clean (100) surface of TiN, reaction C4H9S* → C4H8 + SH* at a full inhibitor layer of butanethiol (bound by BuSH → C4H9S* + ½ H2; 5.6 per nm²), 1.78 nm² periodic slab model
functional: RPBE//r²SCAN+rVV10
remark: r2SCAN+rVV10 missed its lab check on layers' densities and losses
activation barrier: 2.67 eV
largest local barrier along the path, from an on-path minimum: 2.68 eV
ΔE_rxn to the adsorbed products: 0.05 eV
ΔE_rxn to the separated products: -0.67 eV
energy required to desorb the gaseous product: -0.72 eV

O on S's site beside O on S's site in the same plane in free-standing monolayer 2H-MoS2
functional: rev-vdW-DF2
remark: a lower bound, as the guest's own compounds aren't counted; not checked against measurements
neutral-state formation energy, Mo-rich, relative to O₂ gas for O: -5.38 eV
neutral-state formation energy, S-rich, relative to O₂ gas for O: -2.71 eV

12.5 cat.% P-doped tetragonal Hf₀.₅Zr₀.₅O₂ (P42/nmc) with compensating vacancies on 3.12% of cation sites, zero stress, one Zr₁₄Hf₁₃P₄O₆₄ special quasirandom structure (SQS)
functional: HSE06 on r²SCAN+rVV10 geometries
remark: not checked against measurements; the tetragonal cell is distorted, and is tetragonal only on average
calculated band-gap energy (counting any defect levels): 5.61 eV

RuCl on the CH₃-modified RuAl(100) slab (aluminum termination, initial CH₃ surface density 5.6 per nm²), periodic surface cell of 1.07 square nanometres
functional: rev-vdW-DF2
net Bader charge of the adsorbate: -1.63 e
work function shift upon adsorption: -0.12 eV
maximum harmonic vibrational wavenumber of the adsorbate: 245 cm^-1

a-InGaO (In:Ga = 2:1), In atom (bonded to 6 O; 3.08 Å from the defect) at an O vacancy holding two H (charge +2; as one H on metal and a hydroxyl; the missing O was bonded to 3 In and 1 Ga; nearest metals In at 2.1 Å, Ga at 2.1 Å, In at 2.4 Å, In at 2.6 Å and In at 3.3 Å)
functional: r2SCAN
remark: not checked against measurements; a learned potential made the glass; without the cell's charged background, about 0.2 eV higher per unit of positive charge; with the core hole its sign may differ
initial-state contribution to the In 1s binding energy shift from the average over In atoms in the defect-free film: 0.01 eV
In 1s binding energy shift in the initial-state approximation, relative to the same atom without the defect: 0.06 eV

ZrN (Fm-3m), randomly placed Cl atoms on N sites, 12.0 per 100 lattice sites, or 24% of the N sites
functional: LDA on PBEsol geometries
electronic density of states at the Fermi energy, N(EF): 0.40 states/(eV atom)

short-circuited Ru(0001)/Hf₀.₅Zr₀.₅O₂(111)/Ru(0001) capacitor with a polar Pca2_1 film, 6 cation planes thick, ordered alloy, hcp Ru strained to fit the film, abrupt single-domain model, polarization counted from cubic fluorite, polarized from bottom to top, with one O vacancy in the outermost layer at the bottom interface, one per 45 Å², neutral cell
functional: r²SCAN+rVV10
remark: not checked against measurements
defect formation energy of the vacancy (chemical potential from O₂ at 0 K, no correction applied): 3.84 eV
number of electrons donated by the defect to the bottom electrode's own atoms (Bader analysis): 0.86
electrons transferred from defect to top-electrode atoms (Bader): 0.02

solution-phase equilibrium [Ce(C₅H₇O₂)(H₂O)₇]²⁺ ⇌ [Ce(C₅H₇O₂)(OH)(H₂O)₅]⁺ + H⁺ + H₂O (solvent: water), ligand, in any protonation state: acetylacetonate
functional: ωB97M-V/C-PCM//B3LYP-D4 with no outer waters and a literature proton hydration energy
remark: the same calculation in ωB97M-V/SMD missed its lab check
pKa (25 °C): 8.1